[r2SCAN] PdPtCo2Ge2 (P4mm): lattice constant a = 3.621 Å, lattice constant c = 6.229 Å